| Crystal | Space group | Case | Method | Result |
|---|---|---|---|---|
| Al3AsSb2 | P3m1 | - | GGA-PBE | computed HOMO-LUMO energy gap ΔEHL 0.166 eV |
| Ti2TaNbNi4Al8 | Fmm2 | - | GGA-PBE | atomic volume 15 Å³/atom |
| CdSrF4 | P4/mmm | - | GGA-PBE | computed band gap Eg 4.1 eV |
| ScS | - | (110) slab, ~9 Å thick, outermost Sc replaced by La | LDA | computed band gap Eg 0.0 eV |
| VMoS4 | P-3m1 | - | r²SCAN | electronic density of states near the Fermi level (within about 0.4 eV) 0.146 states/eV per atom; DOS spin polarization near EF -34.23 %; largest local spin magnetic moment μ_spin 0.961 Bohr magnetons |
| ZnMnF4 | Cmmm | neutral vacant Mn site, 24-atom simulation cell | GGA-PBE | avg. 1NN radial relaxation around the defect (+ outward, − inward) 0.161 Å; largest displacement magnitude among host-lattice atoms 0.297 Å |
| MoC | - | (10-10) slab, thickness: approx. 8 Å | GGA-PBE | work function Φ 4.5 eV |
| ordered Hf0.5Ti0.5N(010) | C2/m | 4.6-Å-thick slab | GGA-PBEsol | work function Φ 3.4 eV |